Simulation summary

Q: What does rev-vdW-DF2//r2SCAN+rVV10 give for the reaction Si-H* + PO(OMe)3 → Si-PO(OMe)2* + MeOH (ligand exchange on a hydrogen-ended surface) on Si(100)-(2×1):H (one H per dimer atom) (simulation cell of area 1.18 nm²) (remark: not checked against measurements)?
A: The binding energy of the reactant to the surface (negative if bound) is -0.49 eV, the energy of reaction ΔE_r (reactants and products both separated) is 0.17 eV, the energy of reaction with all products still adsorbed, relative to the isolated reactants is -0.07 eV and the ΔE_des (gaseous product) is 0.24 eV.

Task: estimate the RPBE//rev-vdW-DF2 result for the reaction SiH2Cl2* → SiHCl2* + H* on Si-terminated MnP-type RhSi(011) (axes b < a < c) precovered with 4.4 CH2CHCH2 per nm² (A = 1.58 nm²) (remark: not checked against measurements; the layer rearranges into a higher form than its reference, and a lower one may exist).
Answer: reaction energy with each species adsorbed separately 0.74 eV

Q: What does RPBE//rev-vdW-DF2 give for atomic H on Co–Si-terminated CoSi(100) in the presence of 15.4 preadsorbed H per nm² (A = 1.56 nm²) (remark: the same calculation in rev-vdW-DF2 missed its lab check on clean surfaces)?
A: The ΔE_form, H₂(g) reference is 0.14 eV.

Task: estimate the HSE06 on r2SCAN geometries result for an In atom (bonded to 6 O at 2.05 to 2.55 Å) in amorphous oxide of In and Ga in the atomic ratio 1:5 (defect-free, melt-quenched sample 3) (remark: such values missed their lab check, which had only other elements; a learned potential made the glass).
Answer: ¹¹⁵In quadrupolar coupling constant C_Q 264 MHz

Q: What does r2SCAN+rVV10 give for a surface N atom (bonded to H and Si, and to Zr of the adsorbate; accepting an H bond from N; level with the adsorbate-free surface's top heavy atom) beside the adsorbed product of the step N-H* + Zr(NMe2)4 → N-Zr(NMe2)3* + HNMe2 on α-cristobalite SiO₂(101) surface with 4.9 NH₂ groups per nm² (surface coverage 0.61 nm⁻²) (remark: one of several forms of this termination; the surface is metastable, as it has a lower form; the product may have lower forms)?
A: The bond distance R(N–H) is 1.02 Å, the bond distance R(N–Si) is 1.69 Å, the N–Zr bond length to the adsorbate is 2.13 Å and the H···acceptor distance of the hydrogen bond accepted from N is 2.39 Å.

Q: What does r2SCAN give for indium-doped ZrO₂ in the polar Pca2_1 phase, In on 6.25% of cation sites with compensating V_O on 1.56% of O sites (epitaxial constraint: polar phase (001), biaxial strain 0%, orientation of lowest energy for this phase, 1 SQS, Zr₃₀In₂O₆₃) (remark: not checked against measurements)?
A: The ΔE relative to the polar Pca2_1 film is 0.0 meV per formula unit.

Q: What does r2SCAN+rVV10//rev-vdW-DF2 give for an adlayer of MoO3 on Mo(321) (1.11 nm² cell) (remark: not checked against measurements)?
A: The average adsorption energy per adsorbate at a coverage of 0.9 nm⁻² (negative if bound) is -7.98 eV, the average adsorption energy per adsorbate at a coverage of 3.6 nm⁻² (negative if bound) is -8.17 eV, the average adsorption energy per adsorbate at a coverage of 7.2 nm⁻² (negative if bound) is -6.31 eV and the average adsorption energy per adsorbate at a coverage of 8.1 nm⁻² (negative if bound) is -5.93 eV.

Task: estimate the B2GP-PLYP-D3(BJ)//ωB97X-D3(BJ) result for the gas-phase dissociative ionization e⁻ + MgCp2(OH2) → MgCp2⁺ + H2O + 2 e⁻ (remark: not checked against measurements).
Answer: 0 K thermochemical threshold energy 8.23 eV

Q: What does PBE0-D3(BJ)/SMD//B3LYP-D4 give for OH⁻-mediated In–As bond scission in the InAs model cluster In(OH)₂(H₂O)-AsH₂ in water (6 additional explicit water molecules, 1 M etchant, hydrolysis) (remark: this method missed its lab check; the change with temperature is unreliable; the metal has fewer neighbors than in many solids, so may react far more easily than its film; the metal may hold too few waters; ωB97M-V's barriers on metals are below measured ones)?
A: The log10 of the reaction rate per bond in 1/s from the Eyring equation at 80 °C with 1 M etchant is -3.2.

Task: estimate the r2SCAN-D4/SMD//B3LYP-D4 result for the aqueous cleavage of the B-O bond of BF2-OSi(OH)3 (a cluster model of borosilicate glass) by OH⁻ with N(CH3)4⁺ (3 further explicit waters, etchant at 1 mol/L, its parts already together, associative path) (remark: this method missed its lab check; the change with temperature is unreliable).
Answer: log10 of the per-bond transition state theory rate in s⁻¹ at 80 °C with 1 M preformed etchant complex 0.1

Q: What does r2SCAN give for a complex of an Al vacancy defect and N substituting for O in rhombohedral LaAlO₃ (charge +1, C1 symmetry, local vibrational mode: the 2nd highest of 2, an asymmetric O-N-O stretch) (remark: its lab check passed, but had no case like this)?
A: The harmonic ¹⁴N → ¹⁵N isotope shift for the defect N atom is -15.8 cm^-1 and the ¹⁶O → ¹⁸O isotope shift of the harmonic frequency for an O atom 1.38 Å from the defect N atom is -12.7 cm^-1.

Q: What does HSE06 on r2SCAN+rVV10 geometries give for a 6-layer stack of BN in Ab Ca Bc Ca Ab Bc stacking (stacking notation starts at the bottom, capitals mark anions) (remark: not checked against measurements)?
A: The mean electrostatic potential at the atomic positions in layer 2 referenced to that in layer 1 (bottom layer counted first) is -90.2 mV, the mean electrostatic potential at the atomic positions in layer 3 referenced to that in layer 2 (bottom layer counted first) is -113.3 mV, the mean electrostatic potential at the atomic positions in layer 4 referenced to that in layer 3 (bottom layer counted first) is 115.5 mV, the mean electrostatic potential at the atomic positions in layer 5 referenced to that in layer 4 (bottom layer counted first) is 116.2 mV and the mean electrostatic potential at the atomic positions in layer 6 referenced to that in layer 5 (bottom layer counted first) is 90.9 mV.

Task: estimate the HSE06 result for a complex of a H interstitial and S substituting for O in baddeleyite-type HfO₂ (O site with 3 Hf ligands, mean bond length 2.08 Å, net spin moment 0 μB when the charge is +3 and 1 μB when it is +2) (remark: it has rearranged away from the named sites; one charge is never the lowest (negative U); such values missed their lab check).
Answer: Franck–Condon energy E_FC in final charge state +3, from the ground-state geometry of initial charge state +2 2.44 eV, Huang–Rhys factor in charge state +3, starting from the geometry of charge state +2 42, energy of the effective phonon mode at charge +3, 1D configuration coordinate for the +3/+2 transition 56 meV, Franck–Condon energy E_FC in final charge state +2, from the ground-state geometry of initial charge state +3 2.28 eV, Huang–Rhys factor in charge state +2, starting from the geometry of charge state +3 72 and energy of the effective phonon mode at charge +2, 1D configuration coordinate for the +3/+2 transition 29 meV

Task: estimate the r2SCAN on HSE06 geometries result for a complex of an O vacancy defect and Si substituting for Ge in argutite (GeO₂) (charge +1, spin 1/2, about C2v symmetry, nucleus: O with 3 Ge at 1.88 to 1.90 Å, 1.88 Å from the atom with the most spin, mean of 2 alike) (remark: this charge is never the stable one).
Answer: oxygen-17 quadrupole coupling constant (QCC) 8.19 MHz and Voronoi spin population of the atom 0.026 electrons

Q: What does r2SCAN+rVV10 give for the reaction Se-Se + HF → Se-F + H-Se of one molecule with one Se-Se bond in amorphous-phase As₂Se₃ (at one 2.35 Å bond picked for a low transition state, for a low product and as typical, with the attacked Se bonded to 1 Se and 1 As, and the leaving Se to 1 Se and 1 As at an angle of 101° to the bond) (remark: barely checked against measurements; a learned potential made the glass; other bonds change too; probably about 0.2 eV too low, to judge by coupled cluster on molecules; the highest of 2 saddles; the attacked bond doesn't fully break)?
A: The barrier height ΔE‡ relative to the infinitely separated molecule and glass is 1.63 eV and the activation energy relative to the molecule's lowest-energy state next to the bond is 1.94 eV.

Task: estimate the HSE06 on r2SCAN geometries result for an extra Ge atom in amorphous SiOCN with 11% H (charge 0, mean over cells' lowest sites) (remark: not checked against measurements; the glass is a bond-switching model).
Answer: insertion energy relative to an isolated Ge atom -2.13 eV